Computed values

Within r²SCAN, cubic HfIrRuZn (F-43m, No. 216) is found to have a real part of the dielectric constant at a wavelength of 633 nm of -0.27 and an imaginary dielectric function ε2(633 nm) of 23. Within r2SCAN+rVV10, Ni3CoTe8 (C2/m) is found to have a real part of the dielectric constant at a wavelength of 633 nm of -7.6 and an imaginary dielectric function ε2(633 nm) of 23. ScNi2Zn3 (P6/mmm) was studied in r²SCAN, where its real part of the dielectric constant at a wavelength of 633 nm equals -2.2 and its imaginary dielectric function ε2(633 nm) equals 13. Within r²SCAN, monoclinic InPdPt2 (P21/m, No. 11) is found to have a real part of the dielectric constant at a wavelength of 633 nm of -7.9 and an imaginary dielectric function ε2(633 nm) of 18. Within r²SCAN, rhombohedral BaF6Ga (R-3m, No. 166) is found to have a real part of the dielectric constant at a wavelength of 633 nm of 1.2 and an imaginary dielectric function ε2(633 nm) of 0.04. Within r2SCAN+rVV10, monoclinic Bi2SnTe3Y6 (C2/m, No. 12) is found to have a real part of the dielectric constant at a wavelength of 633 nm of 8.2 and an imaginary dielectric function ε2(633 nm) of 9.1. Within r²SCAN, cubic BaNb8O24Sr7 (Pm-3m, No. 221) is found to have a real part of the dielectric constant at a wavelength of 633 nm of -1.5 and an imaginary dielectric function ε2(633 nm) of 0.30. TiNbC2 (R-3m) was studied in r²SCAN, where its real part of the dielectric constant at a wavelength of 633 nm equals 5.8 and its imaginary dielectric function ε2(633 nm) equals 8.6. Within r²SCAN, rhombohedral B3Ir3Pt (R-3, No. 148) is found to have a real part of the dielectric constant at a wavelength of 633 nm of -3.3 and an imaginary dielectric function ε2(633 nm) of 20. Within r²SCAN, monoclinic Pd8Ti2Zn (C2/m, No. 12) is found to have a real part of the dielectric constant at a wavelength of 633 nm of 0.62 and an imaginary dielectric function ε2(633 nm) of 28. orthorhombic FeIr4Mn3 (Pmmm, No. 47) was studied in r²SCAN, where its real part of the dielectric constant at a wavelength of 633 nm equals 9.0 and its imaginary dielectric function ε2(633 nm) equals 48. K2Hg2Br5 (C2/m) was studied in r2SCAN+rVV10, where its real part of the dielectric constant at a wavelength of 633 nm equals 0.92 and its imaginary dielectric function ε2(633 nm) equals 0.07. rhombohedral AlInLa4Zn2 (R-3m, No. 166) was studied in r²SCAN, where its real part of the dielectric constant at a wavelength of 633 nm equals -1.9 and its imaginary dielectric function ε2(633 nm) equals 24. orthorhombic AlPtSr (Pbcm, No. 57) was studied in r²SCAN, where its real part of the dielectric constant at a wavelength of 633 nm equals 4.9 and its imaginary dielectric function ε2(633 nm) equals 16. orthorhombic Al3Sr3Zn8 (Immm, No. 71) was studied in r²SCAN, where its real part of the dielectric constant at a wavelength of 633 nm equals -13 and its imaginary dielectric function ε2(633 nm) equals 23. Within r²SCAN, orthorhombic Ca2InZn2 (Cmmm, No. 65) is found to have a real part of the dielectric constant at a wavelength of 633 nm of -7.3 and an imaginary dielectric function ε2(633 nm) of 6.6. tetragonal CuIn4Pt (P4/mmm, No. 123) was studied in r²SCAN, where its real part of the dielectric constant at a wavelength of 633 nm equals -8.0 and its imaginary dielectric function ε2(633 nm) equals 15. Within r²SCAN, cubic InNiRhZr (F-43m, No. 216) is found to have a real part of the dielectric constant at a wavelength of 633 nm of 7.8 and an imaginary dielectric function ε2(633 nm) of 11. Within r²SCAN, tetragonal Pd6SnZr (P4/mmm, No. 123) is found to have a real part of the dielectric constant at a wavelength of 633 nm of 6.2 and an imaginary dielectric function ε2(633 nm) of 30. Within r²SCAN, Sc2S (P63/mmc) is found to have a real part of the dielectric constant at a wavelength of 633 nm of 2.9 and an imaginary dielectric function ε2(633 nm) of 11. monoclinic Al3Ca2Pt2 (C2/m, No. 12) was studied in r²SCAN, where its real part of the dielectric constant at a wavelength of 633 nm equals -4.1 and its imaginary dielectric function ε2(633 nm) equals 13. SmAuGe (P63mc) was studied in r²SCAN, where its real part of the dielectric constant at a wavelength of 633 nm equals -7.1 and its imaginary dielectric function ε2(633 nm) equals 34. Within r²SCAN, tetragonal AsCuIn2S2 (I-4m2, No. 119) is found to have a real part of the dielectric constant at a wavelength of 633 nm of 8.6 and an imaginary dielectric function ε2(633 nm) of 2.9. orthorhombic Ru2Sn7Y3 (Cmmm, No. 65) was studied in r²SCAN, where its real part of the dielectric constant at a wavelength of 633 nm equals 1.8 and its imaginary dielectric function ε2(633 nm) equals 19.